{"compound": "CdIn2GeN4", "space_group": "#121", "system": "(110)-oriented surface", "method": "r²SCAN+rVV10", "surface energy [J m⁻²]": 1.80}
{"compound": "SrRh2B2", "space_group": "#70", "method": "r²SCAN", "bulk modulus [GPa]": 152}
{"compound": "SbTe2Se6", "space_group": "#12", "method": "r²SCAN+rVV10", "remark": "with spin-orbit coupling", "energy above the convex hull of competing phases [meV atom⁻¹]": 42}
{"compound": "FeSb3O7", "space_group": "#4", "method": "time-dependent r²SCAN", "main EELS peak energy (TDDFT) [eV]": 22.3}
{"compound": "Ca2InRuO6", "space_group": "#12", "method": "derived from displacements and Berry phases for the dielectric response (r²SCAN)", "lowest polar phonon frequency [1/cm]": 88}
{"compound": "germanium(IV) selenide", "space_group": "#164", "method": "HSE06+D3", "computed energy band gap [eV]": 0.31, "experimental value": "GeSe2 (amorphous): optical gap = 2.25 eV"}
{"compound": "Ca6SnO8", "space_group": "#225", "method": "r²SCAN+rVV10", "calculated density [g/cc]": 3.79, "energy above the convex hull of competing phases [meV atom⁻¹]": 23, "cohesive energy [eV per atom]": 5.66}
{"compound": "Ca5As4P4", "space_group": "#12", "method": "r²SCAN+rVV10", "modulus of rigidity (G) [GPa]": 39, "elastic modulus [GPa]": 94}
{"compound": "Nd3AgSiSe7", "space_group": "P63", "method": "an optimally tuned hybrid (PBE-based)", "remark": "4f levels left out", "computed optimally tuned hybrid-functional separation between the lowest direct gap and the fundamental gap [eV]": 0.20, "tuned SR EXX fraction [%]": 34.7, "position variance ⟨r²⟩ − ⟨r⟩² of the tuning Wannier function [Å²]": 2.66}
{"compound": "CsCl-type YAg", "method": "r²SCAN", "ρ(300 K) for 8 nm × 8 nm wire from r2SCAN [μΩ·cm]": 26.8}
{"compound": "Hf2NiGe", "space_group": "#11", "method": "r²SCAN", "modulus of rigidity (G) [GPa]": 78, "elastic modulus [GPa]": 201}
{"compound": "CuIn2AsS2", "space_group": "#119", "system": "temperature: 300", "method": "HSE06", "BTE-predicted c-direction phonon thermal conductivity κ_ph at 300 K in HSE06 [W/(m·K)]": 5.72}